Simulation summary

With PET-OMat-S (machine-learned potential), we obtain for GeNiSi (No. 216) (on the lattice of CoNiSi) a lowest optical phonon at the zone centre (negative if imaginary) of 274.3 cm⁻¹.
With LAK, we obtain for WO3 (Pm-3m) (+1.6% uniaxial strain along [001]) a lowest optical phonon at the zone centre (negative if imaginary) of -363.0 cm⁻¹.